Computed values

[r2SCAN] tetragonal SrLa5Ni2N6 [P4mm] (remark: the magnetic order is undecided): largest atom-resolved magnetic moment = 0.48 μB, saturation magnetization = 0.06 T, abs((N_↑ − N_↓)/(N_↑ + N_↓)) at EF = 74 %, energy advantage of parallel spin alignment over the best alternative arrangement = 4 meV per magnetic atom